First-principles data

cubic NaSrIn3P4 [P-43m, cubic]; PBE (remark: doubtful: the gap is so narrow that the bands may be inverted); mean electron mass: 0.05 m_e
cubic La3Pb [Pm-3m, cubic]; PBEsol; Poisson's ratio (Hill average): 0.272; longitudinal speed of sound in a polycrystal: 3.076 km/s; transverse speed of sound in a polycrystal: 1.722 km/s; elastic Debye temperature: 181.8 K